Computed values

| Compound | Symmetry | System | Functional | Remark | Result |
|---|---|---|---|---|---|
| a-InGaZnO (In:Ga:Zn = 1:1:4) | - | O atom (bonded to 4 Zn; to 3 Zn without the defect; 3.91 Å from the defect) at an O vacancy with one H 2.9 Å away (charge -1; as H on metal; the missing O was bonded to 4 Zn; the metals nearest to the vacant site are Zn at 1.1 Å, Zn at 1.6 Å, Zn at 2.2 Å, Zn at 3.2 Å and Zn at 3.3 Å) | LAK on r2SCAN geometries | such values missed their lab check; a learned potential made the glass; metals trap two of the electrons, and in HSE06 such forms are almost never as stable as charge +1; includes a lasting rearrangement of the glass | ¹⁷O quadrupole coupling constant (C_Q) 1.25 MHz |
| hydroxylated MgO(111), with 13.1 bridging OH per nm² | - | W atom (bonded to 6 F, and to O of the surface) of intact adsorbed WF6, coverage 1.09 per nm² | r2SCAN on r2SCAN+rVV10 geometries | at best metastable, as a reacted form is lower; a bond of the surface opens; less sure, as electrons probably drifted into a level that the hole pulls down | Bader atomic charge q(W) in the core-hole final state, hole charge counted 3.18 e; adsorbate Bader electron gain in the core-hole state (overstates charge transfer) 0.45 |
| uncovered (110) face of tantalum | - | surface Ta atom (bonded to 10 Ta, and to Cl of the adsorbate; level with the adsorbate-free surface's top heavy atom; one of 3 alike) beside reacted SiMe3Cl (split into C3H9Si (on Ta) and Cl (on Ta)), surface coverage 0.81 nm⁻² | r2SCAN ΔSCF on r2SCAN+rVV10 geometries | its lab check passed, but had no case like this; other products may be lower | E_B(Ta 4f7/2) (E_F = 0, calibrated to one experimental line) 22.04 eV; Ta 4f7/2 BE shift from the substrate signal 0.48 eV; initial-state term of ΔE_B(Ta 4f7/2) relative to the substrate line 0.60 eV; final-state term of ΔE_B(Ta 4f7/2) relative to the substrate peak -0.12 eV |
| amorphous In-Ga-Zn oxide (In:Ga:Zn = 3:1:2) | - | O atom (bonded to 3 In and 1 Zn; 3.58 Å from the defect) at an O vacancy (charge 0; the missing O was bonded to 3 In and 1 Ga; nearest metals In at 1.5 Å, Ga at 1.8 Å, In at 2.3 Å, In at 2.4 Å and Zn at 3.0 Å) | LAK on r2SCAN geometries | such values missed their lab check; a learned potential made the glass; it may ionize in a larger cell | ¹⁷O quadrupole coupling constant (C_Q) -3.37 MHz |
| table salt | Fm-3m | pure shear stress on the (111) plane in the [11-2] direction | r2SCAN | - | strain along the plane normal under 21% shear 4.5 %; strain along the plane normal under 24.5% shear 5.8 % |
| single aluminum vacancy near the interface of fully strained Al0.25Ga0.75N on (0001)-oriented GaN | - | Al0.25Ga0.75N side of interface 2, which is the N-polar (000-1) face of GaN, 1.0 Å in, 4 N nearest neighbours | HSE06 | one site in one model; a metastable level; the defect moves or rebonds away from this site; a broken-symmetry spin state; this method missed its lab check; includes rebonding | vertical CTL from q = +2 to q = +1 with respect to the GaN VBM 1.97 eV; relaxation energy after the vertical transition from charge +2 to +1 1.03 eV; ΔQ between the relaxed geometries of charge states +2 and +1 12.1 amu^½ Å |
| splitting of chemisorbed Pt(CH2CHCH2) into a platinum adatom and adsorbed CH2CHCH2 on Pt(111) | - | - | r2SCAN+rVV10//rev-vdW-DF2 | this method puts whole depositions too far uphill | ΔE_r (each adsorbed species calculated separately) 0.28 eV |
| amorphous In2O3 | - | In atom (bonded to 6 O; 2.15 Å from the defect) at an O vacancy (charge +2; the missing O was bonded to 4 In; nearest metals In at 2.1 Å, In at 2.3 Å, In at 2.6 Å, In at 2.7 Å and In at 3.3 Å) | r2SCAN | not checked against measurements; a learned potential made the glass; without the cell's charged background, about 0.2 eV higher per unit of positive charge; with the core hole its sign may differ | initial-state In 1s binding energy relative to the average for indium in the defect-free film 0.56 eV; change in the atom's initial-state In 1s binding energy on introducing the defect 0.56 eV |
| aqueous equilibrium [CeF(H2O)7]³⁺ + F⁻ ⇌ [CeF2(H2O)7]²⁺ | - | - | ωB97M-V/C-PCM//B3LYP-D4 with no outer waters | the same calculation in ωB97M-V/SMD missed its lab check | common logarithm of the equilibrium binding constant at 25 °C 33.1 |
| monoclinic HfO2(001) bearing 7.6 bridging OH per nm² (hydroxylated) | - | reaction O-H* + AlEt3 → O-AlEt2* + C2H6 (first ligand exchange), cell area 1.06 nm² | RPBE//r2SCAN+rVV10 | r2SCAN+rVV10 missed its lab check on barriers | intrinsic activation energy (adsorbed state to transition state) 0.11 eV; energy of the activated complex with the isolated reactants taken as zero 0.30 eV; ΔE‡_rev (adsorbed products → TS) 1.37 eV; effective barrier with desorption included (largest climb from any state to a later one along the reaction path) 0.30 eV |
| amorphous InGaZnO4 of low density (5.24 g/cm³) | - | Zn atom (bonded to 4 O; 1.80 Å from the defect) at an O vacancy (charge +2; the missing O was bonded to 1 In, 1 Ga and 1 Zn; nearest metals Zn at 1.8 Å, In at 2.3 Å, Ga at 2.5 Å, Ga at 3.5 Å and In at 4.0 Å) | r2SCAN | not checked against measurements; a learned potential made the glass; includes a lasting rearrangement of the glass; without the cell's charged background, about 0.2 eV higher per unit of positive charge; with the core hole its sign may differ | initial-state Zn 1s binding energy relative to the average for zinc in the defect-free film 0.50 eV; change in the atom's initial-state Zn 1s binding energy on introducing the defect -0.15 eV |
| gaseous Cr(CO)5(CNMe)⁺ | - | doublet, cation of: pentacarbonyl(methyl isocyanide)chromium | ωB97X-D3(BJ) | - | q_Hirshfeld(Cr) 0.28 e; minimum Hirshfeld fragment charge of one carbonyl ligand 0.08 e; most positive Hirshfeld charge on a single CO ligand 0.11 e; summed Hirshfeld atomic charges of the methyl isocyanide ligand 0.29 e; Hirshfeld atomic spin population of chromium 0.86; lowest Hirshfeld spin population among the carbonyl ligands 0.01 |
| aluminum nitride | - | Mg_{Al}-O_{N} pair, charge +1, spin 1/2, about Cs symmetry, nucleus: Al with 4 N at 1.87 to 1.91 Å, 1.91 Å from the atom with the most spin | HSE06 | the isotropic part lacks core polarization | isotropic component of the aluminum-27 hyperfine interaction -26.5 MHz; axial part b of the aluminum-27 hyperfine interaction (A∥ = A_iso + 2b) 1.48 MHz |
| a-InGaZnO (In:Ga:Zn = 1:3:2) | - | O atom (bonded to 1 In, 2 Ga and 1 Zn; 3.31 Å from the defect) at an O vacancy (charge +2; the missing O was bonded to 2 In, 1 Ga and 1 Zn; nearest metals Zn at 2.2 Å, In at 2.3 Å, In at 2.3 Å, Ga at 2.9 Å and Ga at 3.2 Å) | LAK on r2SCAN geometries | such values missed their lab check; a learned potential made the glass | ¹⁷O quadrupole coupling constant (C_Q) 2.32 MHz |
| orthorhombic lead zirconium oxide | - | Au_{Pb}, at the 4h Wyckoff position, 8-fold O coordination averaging 2.73 Å, pure elements as reservoirs | HSE06 | not checked against measurements | formation energy ΔE_f with the Fermi level at the center of the bandgap 2.88 eV; stable charge state q at midgap E_F -1 e; E_f(q = +3, E_F = E_VBM) 1.34 eV; E_f(q = +1, E_F = E_VBM) 2.03 eV; E_f(q = -1, E_F = E_VBM) 4.85 eV; E_f(q = -3, E_F = E_VBM) 10.20 eV |
| Si0.5Ge0.5(100)-(2×1), with one Cl on each dimer atom | - | etch step Cl(g) → Cl (on its neighbour Si), with none of the surface's bonds parted (the first reaction of Cl• near the Si-Si back bond of (*Ge)(*GeCl)(*Si)SiCl), 1.22 nm² supercell | rev-vdW-DF2//r2SCAN+rVV10 | r2SCAN+rVV10 missed its lab check on barriers; another bond may react more easily; its electronic state is in doubt; one random arrangement of the alloy; semilocal DFT tends to lower or remove radicals' barriers; the etchant has already bound at the start; the saddle may be that of another motion | ΔE‡ relative to the initial state 0.03 eV |
| a-InGaZnO (In:Ga:Zn = 1:3:6) | - | Zn atom (bonded to 3 O; to 4 O without the defect; 2.68 Å from the defect) at an O vacancy holding one H (charge -1; as H on metal; the missing O was bonded to 1 Ga and 3 Zn; nearest metals Zn at 1.9 Å, Zn at 2.0 Å, Ga at 2.1 Å, Zn at 2.7 Å and Ga at 2.8 Å) | HSE06 on r2SCAN geometries | such values missed their lab check; a learned potential made the glass; metals trap two of the electrons, and in HSE06 such forms are almost never as stable as charge +1 | QCC C_Q for Zn-67 52.5 MHz |
| boron nitride | F-43m | Fe_{B}, 0 charge state, S = 5/2, nearly tetrahedral (Td) symmetry | PBEsol on HSE06 geometries | - | total net spin on boron atoms 0.26 electrons; total net spin on iron atoms 3.62 electrons; total net spin on nitrogen atoms 1.12 electrons |
| bare tetragonal SrTiO3(001), SrO-ended | - | ordered monolayer of the phosphonic acid C6H7O3P (R-PO(OH)2 → RPO3H* + H*, R = phenyl, H* on a surface anion), coverage 4.95 molecules nm⁻², 3 per surface cell | r2SCAN+rVV10 on rev-vdW-DF2 geometries | not checked against measurements | per-molecule reaction energy ΔE_r (from the uncoated surface and gaseous reactant, ΔE_r < 0 favorable) -3.21 eV |
| gaseous YBr2(NH2) | - | name: amidodibromoyttrium | binary-encounter-Bethe (BEB) theory on G0W0 levels//ωB97X-D3(BJ) | not checked against measurements | Maxwellian EII rate coefficient at kT_e = 2 eV 6.3e-16 m³/s; Maxwellian EII rate coefficient at kT_e = 3 eV 5e-15 m³/s; Maxwellian EII rate coefficient at kT_e = 5 eV 3e-14 m³/s; Maxwellian EII rate coefficient at kT_e = 10 eV 1.4e-13 m³/s |
| a single Ru adatom at a close-packed step of Ag(100) | - | - | r2SCAN+rVV10 | this method missed its lab check on barriers; the adatom is metastable, as it's lower once it enters or rearranges the surface | terrace migration energy for hopping, upper terrace 0.722 eV; migration barrier along the step bottom, by hopping 0.457 eV; E_a for step descent by hopping (initial state at the upper step edge) 1.091 eV; Ehrlich–Schwöbel barrier via hopping (saddle-point energy at the step minus that on the terrace) 0.399 eV; downhill exchange barrier at the step, from the upper edge 0.318 eV; Schwoebel barrier for exchange at the step edge (descent saddle less terrace saddle) -0.374 eV |
| N vacancy plus H close to the interface between Si3N4 and a polar face of GaN | - | 6.0 Å deep in GaN, interface 2, N-face (000-1) GaN/Si3N4 | HISS | one site in one model; a metastable level in HSE06; the passivant doesn't stay bonded at the defect; the same calculation in HSE06 missed its lab check | +2/+1 CTL relative to the GaN VBM 2.90 eV |
| GaN(10-10) slab with each top Ga terminated by a single NH2 and each top N by a single H | - | surface N atom (bonded to 3 H and Ga; donating an H bond to Cl, donating an H bond to N; 0.1 Å above the adsorbate-free surface's top heavy atom) beside reacted HCl (split into Cl (with no bond to the surface) and H (on N)), surface coverage 1.01 nm⁻² | PBEsol ΔSCF on r2SCAN+rVV10 geometries | its lab check passed, but had no case like this; other products may be lower | N 1s core ionization energy (relative to the vacuum level of the surface with no adsorbate, calibrated using one experimental peak) 404.02 eV; N 1s BE shift from the substrate signal 2.79 eV |
| MFM capacitor at V = 0 (film: Pca21 Hf0.5Zr0.5O2 (001), both electrodes: TaN (111) with Ta termination) | - | 8 cation planes thick, ordered alloy, rock-salt TaN strained to fit the film, abrupt single-domain model, polarization counted from cubic fluorite, with 1/2 F added for each outermost cation at its top interface | PBEsol on r2SCAN+rVV10 geometries | not checked against measurements; an electrode reconstructed; such voltages were far off in lab checks, mostly with the wrong sign | (φ_n^top − φ_n^bottom)/e at zero displacement field -0.25 V |